Compound & Symmetry & Case & Method & Remark & D(E) averaged from about 0.2 eV below to about 0.2 eV above EF [states/eV per atom] \\
\hline
Pd3Ag2Bi & Cmmm & on the lattice of Pd3Ag2Sn & PBEsol & - & 0.411 \\
orthorhombic Ag₂Ta & Immm & - & vdW-DF-cx & doubtful & 0.375 \\
orthorhombic AlNi₄Ru₃ & Pmmm & (001)-plane biaxial strain: +1.5% & LAK & - & 1.157 \\
TaS2 & P42/mnm & - & LDA & - & 0.438 \\